* rock-salt magnesium monoxide, Li_Mg-N_O complex, charge +3, spin 1/2, about Cs symmetry, nucleus: Mg with 6 O at 2.03 to 2.42 Å, 3.23 Å from the atom with the most spin, mean of 2 alike: DD-PBE0 on HSE06 geometries (remark: the isotropic part lacks core polarization) isotropic part of the ²⁵Mg hyperfine tensor -0.25 MHz, anisotropic ²⁵Mg hyperfine coupling constant b (A∥ = a + 2b) -0.16 MHz